crystal & system & theory & remark & result \\
\hline
SiH3(NMe2) adsorbed on fluorinated anatase TiO2(101), with 5.2 terminal F and 5.2 bridging F per nm² & not dissociated, surface concentration 0.86E14 cm-2 & rev-vdW-DF2//r2SCAN+rVV10 & not checked against measurements; the gap nearly closes, so it's sensitive to the cell and method & binding energy to the surface (negative if bound) -0.62 eV \\
H2O adsorbed on the amorphous Al2O3 surface carrying 7.2 OH per square nanometre & not dissociated, surface concentration 0.90E14 cm-2 & RPA@PBEsol//r2SCAN+rVV10 & not checked against measurements; one small patch, and a learned potential made the glass; the surface is metastable, as it has a lower form & binding energy to the surface (negative if bound) -0.69 eV \\
CH3CH2CH3 adsorbed on Rh(211) & - & optB88-vdW//rev-vdW-DF2 & the same calculation in rev-vdW-DF2 missed its lab check & ΔE_ads (negative for stable adsorption) -0.55 eV; reaction energy of formation from gaseous CH4 and gaseous H2 0.78 eV \\
RuCp2 adsorbed on hydroxylated monoclinic HfO2(-111), with 2.3 terminal OH, 2.3 bridging OH and 2.3 H2O per nm² & coverage 0.76 per nm², intact & ωB97M-V//r2SCAN+rVV10 & not checked against measurements & binding energy to the surface (negative if bound) -0.85 eV \\
CH3C(CH2)CH3_ads on copper (111) & - & optB88-vdW//rev-vdW-DF2 & the same calculation in rev-vdW-DF2 missed its lab check & ΔE_ads (negative for stable adsorption) -0.60 eV; reaction energy of formation from gaseous CH4 and gaseous H2 2.67 eV \\
AlMe2Cl adsorbed on α-quartz SiO2(0001) with 9.7 geminal silanols per nm² & not dissociated, surface concentration 0.70E14 cm-2 & HSE06-D3//r2SCAN+rVV10 & the same calculation in r2SCAN+rVV10 missed its lab check; counts from the monomer, though the vapour can be largely dimers & binding energy to the surface (negative if bound) -1.34 eV \\
H2 adsorbed on Si(100)-(2×1), with one Cl on each dimer atom & coverage 0.85 per nm², intact & rev-vdW-DF2//r2SCAN+rVV10 & not checked against measurements & binding energy to the surface (negative if bound) -0.04 eV \\
SiCl3N(CH3)2* on Si-terminated NiSi2(111) & - & RPBE//rev-vdW-DF2 & the same calculation in rev-vdW-DF2 missed its lab check & ΔE_ads (negative for stable adsorption) 0.34 eV; formation energy relative to CH4(g), NH3(g), SiH4(g), HCl(g) and H2(g) 0.15 eV \\
hydroxylated monoclinic ZrO2(-111) (4.5 bridging OH per nm²) with adsorbed XeF2 & not dissociated, surface concentration 0.75E14 cm-2 & HSE06-D3//r2SCAN+rVV10 & not checked against measurements; at best metastable, as a reacted form is lower in r2SCAN+rVV10 & binding energy to the surface (negative if bound) -0.79 eV \\
acetylacetone (enol) adsorbed on bare Ge(100), with buckled dimers (p(2×2)) & not dissociated, surface concentration 0.78E14 cm-2 & RPBE-D3//r2SCAN+rVV10 & the same calculation in r2SCAN+rVV10 missed its lab check & binding energy to the surface (negative if bound) -0.59 eV \\
AlMe2Cl adsorbed on β-Si3N4(0001) with 6.0 F and 6.0 NH per nm² & not dissociated, surface concentration 0.67E14 cm-2 & r2SCAN+rVV10 & not checked against measurements; counts from the monomer, though the vapour can be largely dimers & binding energy to the surface (negative if bound) -0.90 eV \\
BHBr2_ads on molybdenum (110) & - & optB88-vdW//rev-vdW-DF2 & the same calculation in rev-vdW-DF2 missed its lab check; some starts fell apart, so it may be short-lived & ΔE_ads (negative for stable adsorption) -2.69 eV; formation energy referenced to gas-phase HBr, BH3 and H2 -4.25 eV \\